First-principles data

PBEsol gives rhombohedral Al₂B₂BaO₇ (space group R32) a formation energy of -2.9 eV per atom. PBEsol+D3 gives rhombohedral BiSSbTe₂ (space group R3m) (remark: doubtful: it includes the strain energy of another functional's geometry) a formation energy of -0.2 eV per atom. PBE gives Ta4Co8AlAg3 (space group I4/mmm) a formation energy of 0.0 eV per atom. LDA predicts that TaW6 (space group C2/m) (remark: doubtful: it includes the strain energy of another functional's geometry) has a formation energy of -0.1 eV per atom. PET-MAD-S 1.6 (machine-learned potential) gives monoclinic AlGaInS₆Sc (space group Cm) a formation energy of -1.2 eV per atom. PET-OMAD-S (machine-learned potential) gives cubic CsRb₃ (space group Fm3̄m) a formation energy of 0.0 eV per atom. PBE predicts that monoclinic O₆SiSnZn₂ (space group Cm) has a formation energy of -1.7 eV per atom. r²SCAN predicts that NiAs-type CuSn (space group P6₃/mmc) (remark: doubtful: it includes the strain energy of another functional's geometry) has a formation energy of 0.0 eV per atom. Experimentally, InSe (phase not stated) has a formation enthalpy of -28 kcal/mol (298 K). PET-MAD-S 1.6+D3(BJ) (machine-learned potential) gives beta-InSe a formation energy of -0.7 eV per atom. PET-OMat-S (machine-learned potential) predicts that monoclinic As₄Na₄PdPt (space group C2/m) has a formation energy of -0.4 eV per atom. SevenNet-0 (machine-learned potential) predicts that tetragonal KMnP (space group P4/nmm) (remark: not the ground state) has a formation energy of -0.5 eV per atom. rVV10 predicts that SnBiSbTe4 (space group C2/m) has a formation energy of -0.2 eV per atom.